At the mBEEF level, WNb2S4Se2 (P3m1) (+4.5% biaxial strain in the (0001) plane, other dimensions held) shows a density of states within about 0.2 eV of the Fermi energy of 0.731 states/eV per atom.
At the DFT-r2SCAN level, Nb8Pb (I4/mmm) shows a K_0 of 160 GPa.
At the DFT-r2SCAN level, V2CrFe9 (P4/mmm) (remark: doubtful: the reference from which the result counts may be unsound) shows a formation energy per atom of 0.07 eV per atom.
According to SCAN, Ta4Pt3 (P6/mmm) (remark: doubtful: it includes the strain energy of another functional's geometry) has a formation energy per atom of -0.64 eV per atom.
At the DFT-PBEsol level, Ca2MnS3 (C2/m) (under an applied pressure of 4 GPa) shows an a of 6.597 Å, a lattice constant b of 3.790 Å, a lattice parameter c of 9.184 Å, a crystallographic density D_x of 3.345 g/cm³, an avg. NN distance r_NN of 2.642 Å and a minimum distance from Ca to its nearest neighbors of 2.734 Å.
According to DFT-r2SCAN, Cu2Ag3Sn (Cmmm) has a calculated electronic band gap of 0.00 eV.
According to DFT-r2SCAN, Ta2NbVC3 (Cm) has a formation energy per atom of -0.71 eV per atom.
At the DFT-HSE06 level, Ba2TlSbO6 (Fm-3m) (biaxially strained by -4.5% in the (001) plane, cell otherwise fixed) shows a calculated electronic band gap of 1.90 eV.
At the DFT-HSE06 level, Ta2Se3 (P21/m) (-3% biaxial strain in the (001) plane) shows a cell volume per atom of 19.2 Å3/atom.
According to v2-sregTM, V3IrNi3Si5 (R3m) has a total magnetic moment per atom of 0.14 μB/atom.
At the DFT-r2SCAN level, CdCu3O4 (R-3m) shows a density of states within about 0.2 eV of the Fermi energy of 0.689 states/eV per atom.
At the DFT-r2SCAN level, Ru4IrRhSi2 (P-4m2) (lattice parameters set to Fe4IrRhSi2 values) shows a calculated electronic band gap of 0.00 eV.
According to DFT-HSE06, MoOs3 (Pmmn) (-0.75% biaxial strain in the (100) plane) has a density of states within about 0.2 eV of the Fermi energy of 0.629 states/eV per atom, an E(ε) − E(0) of 4.037 meV/atom and a mean in-plane stress σ_∥ (positive = tensile) of -6.148 GPa.
At the DFT-r2SCAN level, ordered In0.75Al0.25As (Cm) (ordered P1 structure with 46% unlike-atom pairs) shows a crystallographic density D_x of 5.170 g/cm³, an avg. NN distance r_NN of 2.539 Å, an a of 13.92 Å, a lattice constant b of 8.457 Å, a lattice parameter c of 10.10 Å and an interaxial angle β in the conventional cell of 133.5 degrees.
At the N12 level, V3CAs (Cmcm) shows a formation energy per atom of -0.66 eV per atom.
According to DFT-HSE06, Ba2ZrTaO6 (Fm-3m) has a formation energy per atom of -3.17 eV per atom.
According to MACE-MPA-0 (machine-learned potential), Cu4Zn2SiGeS8 (C2) (+3% uniaxial strain along [010]) has a cell volume per atom of 18.9 Å3/atom.
According to DFT-HSE06, Ag4BaAs2 (R-3m) has a calculated electronic band gap of 0.00 eV.
At the DFT-r2SCAN level, PdPtFe6 (P-6m2) shows a total magnetic moment per atom of 2.33 μB/atom.
According to DFT (LDA), Pt10SnPb (Pmmm) has a density of states within about 0.4 eV of the Fermi energy of 0.858 states/eV per atom.
At the EAM (force field) level, Co2Pt2Fe (Imm2) (remark: without LO-TO splitting) shows a highest optical phonon frequency at Γ of 263 cm⁻¹.
According to DFT-PBEsol, Ta2Ag (Fmmm) has a crystallographic density D_x of 15.08 g/cm³, an avg. NN distance r_NN of 2.785 Å, an a of 3.506 Å, a lattice constant b of 4.328 Å, a lattice parameter c of 13.64 Å and a mean Ag-site bond distance (CN = 12) of 2.943 Å.
At the DFT-PBEsol level, tetragonal WO3 (P4/ncc) (ε_[001] = +1.5%, uniaxial) (remark: doubtful) shows a m_e* of 0.26 m_0. Measurements on unstrained WO3 (P21/c) find an electron mass of 0.9 m_e (298 K, approximate value).
At the DFT-r2SCAN level, WSnS3Se (Pm) (remark: doubtful: it includes the strain energy of another functional's geometry) shows a formation energy per atom of -0.44 eV per atom.
According to DFT-r2SCAN, BaCdBiF (P4/nmm) has a cell volume per atom of 26.9 Å3/atom.
At the PET-MAD-S 1.6 (machine-learned potential) level, MgHF (I4_1md) shows a cell volume per atom of 10.6 Å3/atom.
At the rev-vdW-DF2 level, In2S2Se (R-3m) shows a VRH shear modulus G of 23.06 GPa, a Young's modulus (Voigt–Reuss–Hill average) of 57.79 GPa, a stiffness matrix element C11 of 110.2 GPa, a stiffness matrix element C12 of 37.72 GPa and a stiffness matrix element C13 of 19.10 GPa.
According to N12, ZrTiSn2Se2 (P4mm) has a density of states within about 0.2 eV of the Fermi energy of 0.431 states/eV per atom.
At the DFT-r2SCAN level, Ba3GaAlSn2 (Imm2) shows a formation energy per atom of -0.70 eV per atom.
According to r²SCAN+D3(BJ), Ti2Sn3S5Se5 (Cm) (+4.5% (001) biaxial strain) has an E(ε) − E(0) of 37.84 meV/atom and a mean in-plane stress σ_∥ (positive = tensile) of 5.480 GPa.
At the DFT-r2SCAN level, Sn4Ge2S3Te3 (Pm) (remark: doubtful: it includes the strain energy of another functional's geometry) shows a formation energy per atom of -0.22 eV per atom.
According to DFT-HSE06, Mg6MnAs2 (P-62m) (ordered P-62m structure with 42% unlike-atom pairs) (remark: not the ground state; doubtful: it includes the strain energy of another functional's geometry) has an energy relative to the P-62m ordering with 50% unlike pairs of 18.07 meV/atom.